| compound | symmetry | functional | remark | top zone-centre optical mode [1/cm] |
|---|---|---|---|---|
| Fe8RuNi | P3m1 | PET-OMat-S (machine-learned potential) | without LO-TO splitting | 293 |